Simulation summary

(001)-oriented polar orthorhombic Hf₀.₅Zr₀.₅O₂ film (space group Pca2_1) between two short-circuited RuAl(110) electrodes, 8 cation planes thick, ordered alloy, CsCl-type RuAl strained to fit the film, abrupt single-domain model, polarization counted from cubic fluorite, with 1/2 O removed and 1/2 N added for each outermost cation at its top interface, polarized away from the top interface
functional: r2SCAN+rVV10
remark: not checked against measurements
out-of-plane zero-field polarization of the structure in the film's middle (counted from cubic fluorite): 54.7 μC/cm²
electric displacement field in the film's middle: 54.7 μC/cm²
out-of-plane strain in the film's middle (relative to the bulk at the same in-plane lattice): -0.1 %
mean out-of-plane polar cation-anion offset in the bulk: 0.29 Å

ferroelectric Pca2_1 Hf₀.₅Zr₀.₅O₂(001) film sandwiched between W(110) electrodes under short-circuit conditions, 8 cation planes thick, ordered alloy, bcc W strained to fit the film, abrupt single-domain model, polarization counted from cubic fluorite, with Mg in place of all the outermost cations and 1 O removed for each outermost cation at its top interface, polarized away from the top interface
functional: r2SCAN+rVV10
remark: not checked against measurements; the film became distorted at an interface
out-of-plane zero-field polarization of the structure in the film's middle (counted from cubic fluorite): 49.5 μC/cm²
electric displacement field in the film's middle: 47.5 μC/cm²
out-of-plane strain in the film's middle (relative to the bulk at the same in-plane lattice): 0.0 %
mean out-of-plane polar cation-anion offset in the bulk: 0.29 Å

ferroelectric Pca2_1 HfO₂(001) film sandwiched between W(110) electrodes under short-circuit conditions, 8 cation planes thick, bcc W strained to fit the film, abrupt single-domain model, polarization counted from cubic fluorite, with 1/2 O added and 1/2 H added for each outermost cation at its top interface, polarized away from the top interface
functional: r2SCAN+rVV10
remark: not checked against measurements
out-of-plane zero-field polarization of the structure in the film's middle (counted from cubic fluorite): 56.9 μC/cm²
electric displacement field in the film's middle: 57.6 μC/cm²
out-of-plane strain in the film's middle (relative to the bulk at the same in-plane lattice): -0.2 %
mean out-of-plane polar cation-anion offset in the bulk: 0.29 Å

a shorted capacitor of polar (Pca21) ZrO2 (001) between W(110) electrodes, 8 cation planes thick, bcc W strained to fit the film, abrupt single-domain model, polarization counted from cubic fluorite, with 1/2 O removed and 1/2 N added for each outermost cation at its top interface, polarized away from the top interface
functional: r2SCAN+rVV10
remark: not checked against measurements
out-of-plane zero-field polarization of the structure in the film's middle (counted from cubic fluorite): 58.5 μC/cm²
electric displacement field in the film's middle: 59.7 μC/cm²
out-of-plane strain in the film's middle (relative to the bulk at the same in-plane lattice): -0.3 %
mean out-of-plane polar cation-anion offset in the bulk: 0.29 Å

shorted MIM capacitor with a wurtzite Al₀.₆₇Sc₀.₃₃N(0001) dielectric and Mo(110) electrodes, 8 cation planes thick, ordered alloy with zigzag chains of the rarer cation, bcc Mo strained to fit the film, single domain, with 1/3 F added for each outermost cation at its top interface, polarized away from the top interface
functional: r2SCAN+rVV10
remark: not checked against measurements; an interface reacted
out-of-plane zero-field polarization of the structure in the film's middle (counted from the layered hexagonal structure): 107.4 μC/cm²
electric displacement field in the film's middle: 108.2 μC/cm²
out-of-plane strain in the film's middle (relative to the bulk at the same in-plane lattice): 0.2 %